{"formula": "polar o-HfO₂ (101) (bulk Pmn2_1, free-standing slab, 2 cation layers)", "case": "indices referred to a 3.4 × 5.1 × 3.8 Å cell, clean surfaces, faces labeled by the as-cut polarization", "xc": "r²SCAN on r²SCAN+rVV10 geometries", "remark": "not checked against measurements; the film left that phase as it relaxed, and what it became depends on the search", "slab energy in excess of the bulk crystal divided by the total area of both surfaces [J m-2]": 1.359, "relative energy with the bulk monoclinic (P21/c) phase set to zero [meV per cation]": 1233.5, "E_vac at the face with positive polarisation charge referenced to E_vac at the face with negative polarisation charge [eV]": 0.00}
{"formula": "freestanding ZrO₂ membrane with (101) faces and 8 cation layers, derived from the polar oIII polymorph (Pca2_1)", "case": "polar c axis, 3 O adsorbed as peroxide per 37 Å² cell on each surface", "xc": "LDA on r²SCAN+rVV10 geometries", "remark": "not checked against measurements; includes the effect of the field from its faces' net charge", "slab energy in excess of the bulk crystal and free O₂ at 0 K, divided by the total area of both surfaces [J m-2]": 1.823, "energy with respect to the bulk monoclinic (P21/c) phase and isolated O₂ at 0 K [meV per cation]": 567.4, "energy of the peroxide-bearing film minus that of the bare film and the O₂ consumed, per added O [eV]": -0.154}